First-principles data

Task: estimate the CHGNet 0.3.0 (machine-learned potential) result for Ni$_2$FeTe$_4$ (space group C2/m) (+3% (001) biaxial strain) (remark: without LO-TO splitting).
Answer: top zone-centre optical mode 190 cm^-1

Task: estimate the PET-OMat-S (machine-learned potential) result for ZnAl4Sb4S (space group R3m) (+1.12% shear strain between [0001] and [1-100]) (remark: without LO-TO splitting).
Answer: top zone-centre optical mode 421 cm^-1

Q: What does PET-OMat-S (machine-learned potential) give for Cu$_2$ZrSi$_2$ (space group I4/mmm) (remark: without LO-TO splitting)?
A: The top zone-centre optical mode is 509 cm^-1.

Task: estimate the rVV10 result for ZrGeS2Se2 (space group P-3m1) (remark: without LO-TO splitting).
Answer: top zone-centre optical mode 322 cm^-1

Q: What does PBEsol give for HgCdSeTe (space group R3m) (remark: without LO-TO splitting)?
A: The top zone-centre optical mode is 171 cm^-1.

Q: What does PBEsol give for BeGeAs$_2$ (space group I$\bar{4}$2d) (remark: without LO-TO splitting)?
A: The top zone-centre optical mode is 550 cm^-1.

Task: estimate the PET-OMat-S (machine-learned potential) result for Al$_4$InN$_4$As (space group R3m) (remark: without LO-TO splitting).
Answer: top zone-centre optical mode 736 cm^-1

Task: estimate the PBEsol result for alpha-SnS (space group Pnma) (-3% biaxial strain in the (001) plane) (remark: without LO-TO splitting).
Answer: top zone-centre optical mode 283 cm^-1